* LuCu₂ (Fd3̄m, cubic): HSE06 (remark: doubtful: it includes the strain energy of another functional's geometry) formation energy -0.14 eV/atom
* NaLa₂TaS₄O₂ (P1, triclinic): PBEsol volume 20.9 Å³/atom
* ordered BeCd₀.₅Zn₀.₅Se₂ (Amm2, orthorhombic): PET-MAD-S 1.6 (machine-learned potential) (remark: without LO-TO splitting) highest zone-center phonon 511 cm-1
* Sn₂S₃ (C2/m, monoclinic): r2SCAN+rVV10+SOC calculated band gap 0.00 eV [lab value: Sn2S3 (Pnma): band gap 1.1 eV]
* TaPt2 (Immm): PET-OMat-S (machine-learned potential) bulk modulus 246 GPa
* brownmillerite Sr₂In₂O₅ (Ima2, orthorhombic), -1% strain applied along the [001] axis: PBEsol (remark: without LO-TO splitting) highest zone-center phonon 673 cm-1
* InBSb2 (P-4m2): HSE06 elastic constant C44 38.85 GPa, Poisson's ratio (Hill average) 0.268, Vickers hardness (empirical estimate) 5.432 GPa, longitudinal speed of sound in a polycrystal 4.351 km/s, transverse speed of sound in a polycrystal 2.448 km/s, elastic Debye temperature 275.4 K
* SiAsS (P1̄, triclinic), +1.2% strain applied along the [100] axis: HSE06+D3 (remark: doubtful: two programs disagree under rVV10) lattice constant c 6.373 Å
* V2S3Se (Pm), on the lattice of Mo2S3Se: r2SCAN+rVV10 (remark: doubtful: the gap is so narrow that the bands may be crossed or inverted) calculated band gap 0.08 eV
* AlIn3NP2As (Pm): MACE-MPA-0 (machine-learned potential) formation energy -0.17 eV/atom
* PbCdBr₂I₂ (C2/m, monoclinic), [010], [001] shear strain component = +1.12%: LDA energy relative to the unstrained cell 0.163 meV/atom, shear stress 0.139 GPa
* MnNi₄ (Immm, orthorhombic): PBEsol (remark: without LO-TO splitting) highest zone-center phonon 278 cm-1